Calculated properties

Task: estimate the the study of adsorption in HSE06+D4 (starting from r2SCAN's structures) result for the (12-1) surface of AgCuSn5Te7 (space group P1).
Answer: H adsorption energy (HSE06+D4) 0.04 eV